DFT results

[MACE-MPA-0 (machine-learned potential)] GaScN2 in P3m1: atomic volume = 13 Å³/atom